zinc-blende beryllium selenide, -1% equibiaxial strain in (111) by r²SCAN => hole conductivity effective mass (directional harmonic mean) 0.372 m_e, strain energy E$_s$ 2.220 meV/atom, average in-plane normal stress (+ tensile, − compressive) -2.023 GPa
C$_{22}$H$_{12}$S$_4$ (P$\bar{1}$), 1 GPa by LDA => hole conductivity effective mass (directional harmonic mean) 4.174 m_e
C3NH5I, sheet, on the lattice of C3NH5Br by r2SCAN+D3(BJ) => hole conductivity effective mass (directional harmonic mean) 1.949 m_e
LuVPO (Pmma) by r²SCAN => hole conductivity effective mass (directional harmonic mean) 1.338 m_e, maximum local spin moment 2.045 μB